DFT results

bare Ru(0001) versus hydroxylated monoclinic ZrO2(-111), with 4.5 bridging OH per nm², initial uptake of bis(ethylcyclopentadienyl)ruthenium with no inhibitor, precursor at 10 Pa by transition-state theory on rev-vdW-DF2//r2SCAN+rVV10 (no better than guessing on published processes) (remark: this method missed its lab check on sticking probabilities; first steps on ideal surfaces, not a film's selectivity; this approach missed its lab check on selectivity; uptake on Ru(0001) may be too high; uptake on ZrO2 may be too high) → log10 of the uptake rate on Ru(0001) over that on ZrO2 (150 °C) 16.9, log10 of the uptake rate on Ru(0001) over that on ZrO2 (250 °C) 14.8, log10 of the uptake rate on Ru(0001) over that on ZrO2 (350 °C) 13.3